DFT-r2SCAN gives a neutral K-site vacancy (V_K) in K2CuP (Cmcm) (32-atom supercell, referenced to the pure elements) a formation enthalpy of 1.15 eV.
DFT-r2SCAN predicts that a neutral Mg-site vacancy (V_Mg) in Mg2HfGa5 (P-1) (32-atom supercell, referenced to the pure elements) (remark: doubtful) has a formation enthalpy of -0.22 eV.
r2SCAN+D3(BJ)-ATM predicts that a neutral Zr-on-Al antisite in Zr3Au2Al (I41/amd) (48-atom cell, from the pure elements) has a formation enthalpy of 1.67 eV.
DFT-HSE06 predicts that a neutral Zn interstitial (Zn_i) in Ca2Zn3Ga4Al (P-4m2) (30-atom supercell, referenced to the pure elements) (remark: doubtful: it includes the strain energy of another functional's geometry) has a formation enthalpy of 1.85 eV.
DFT-HSE06 predicts that a neutral N-site vacancy (V_N) in In3NAsSb (Cm) (36-atom supercell, referenced to the pure elements) (remark: doubtful: it includes the strain energy of another functional's geometry) has a formation enthalpy of 0.06 eV.
DFT-HSE06 predicts that a neutral Sr-site vacancy (V_Sr) in SrAg2InGa (Imm2) (25-atom supercell, referenced to the pure elements) (remark: doubtful: it includes the strain energy of another functional's geometry) has a formation enthalpy of 3.07 eV.
DFT-r2SCAN gives a neutral S-on-Cr antisite in Cr2AgS4 (I41/amd) (28-atom cell, from the pure elements) a formation enthalpy of 3.88 eV.
DFT-HSE06 predicts that a neutral Ag-site vacancy (V_Ag) (site 2 of 2) in Ag4GeSb3Te8 (R-3m) (32-atom supercell, referenced to the pure elements) (remark: doubtful: it includes the strain energy of another functional's geometry) has a formation enthalpy of 0.10 eV.
DFT-HSE06 gives a neutral Cu interstitial (Cu_i) in LaTl2P2S7 (C2/m) (24-atom supercell, referenced to the pure elements) (remark: doubtful: it includes the strain energy of another functional's geometry) a formation enthalpy of 1.56 eV.
MS-B86bl predicts that a neutral C interstitial (C_i) in W4C3 (R-3m) (28-atom host supercell, C-rich regime) (remark: doubtful: it includes the strain energy of another functional's geometry) has a formation enthalpy of 0.45 eV.
SOGGA11 predicts that a neutral Ga-site vacancy (V_Ga) (site 4 of 5) in In2Ga5Sb7 (R3m) (42-atom supercell, referenced to the pure elements) (remark: doubtful: it includes the strain energy of another functional's geometry) has a formation enthalpy of 1.81 eV.
MACE-MPA-0 (machine-learned potential) predicts that a neutral Nb-on-In antisite in HfNbIn (I4mm) (27-atom cell, from the pure elements) has a formation enthalpy of 0.39 eV.
r2SCAN+D3(BJ) gives a neutral Mo-site vacancy (V_Mo) (site 1 of 3) in ordered W0.25Mo0.75S0.5Te1.5 (Pm) (24-atom supercell, referenced to the pure elements) a formation enthalpy of 2.41 eV.
DFT-PBEsol gives a neutral In-site vacancy (V_In) (site 2 of 5) in Ag3In5Sn (Cm) (27-atom supercell, referenced to the pure elements) a formation enthalpy of 0.59 eV.
r2SCAN+SOC predicts that a neutral In vacancy (12-fold site) in Y3AgIn5 (P31m) (27-atom cell, from the pure elements) (remark: doubtful: it includes the strain energy of another functional's geometry) has a formation enthalpy of 1.26 eV.
DFT-HSE06 predicts that a neutral Nb vacancy in HfTa2Nb2 (R-3m) (35-atom cell, from the pure elements) (remark: doubtful: it includes the strain energy of another functional's geometry) has a formation enthalpy of 1.64 eV.
DFT-HSE06 predicts that a neutral Ge vacancy (site 4 of 6) in Ge3Si (R3m) (72-atom cell, Ge-rich) (remark: doubtful: it includes the strain energy of another functional's geometry) has a formation enthalpy of 3.00 eV.
PET-MAD-S 1.6 (machine-learned potential) predicts that a neutral Al-on-Be antisite in BeInAlSe4 (I-4) (56-atom cell, from the pure elements) has a formation enthalpy of -0.24 eV.
DFT-r2SCAN predicts that a neutral Ga-site vacancy (V_Ga) (next to 4 Sb) in In5Ga2AsSb6 (Cm) (42-atom supercell, referenced to the pure elements) has a formation enthalpy of 2.66 eV.
TM predicts that a neutral Sb-site vacancy (V_Sb) (site 5 of 5) in InGa5AsSb5 (P3m1) (36-atom supercell, referenced to the pure elements) (remark: doubtful: it includes the strain energy of another functional's geometry) has a formation enthalpy of 1.47 eV.
DFT-HSE06 gives a neutral Tc-site vacancy (V_Tc) in CsTcCl6 (R-3m) (32-atom supercell, referenced to the pure elements) (remark: doubtful: it includes the strain energy of another functional's geometry) a formation enthalpy of 9.60 eV.
DFT-PBEsol gives a neutral Pd-site vacancy (V_Pd) (site 3 of 3) in Sc6Pd5In (C2/m) (24-atom supercell, referenced to the pure elements) a formation enthalpy of 2.27 eV.
rMS-RPBEl predicts that a neutral In-on-Se antisite in In4Sb3Se (I-42m) (32-atom cell, from the pure elements) (remark: doubtful: it includes the strain energy of another functional's geometry) has a formation enthalpy of 0.21 eV.
PET-OMAD-S (machine-learned potential) predicts that neutral La on the Ga site (La_Ga) (next to 7 Ga, 1 La and 6 Zn) in LaZn5Ga7 (C2) (26-atom supercell, referenced to the pure elements) has a formation enthalpy of -0.63 eV.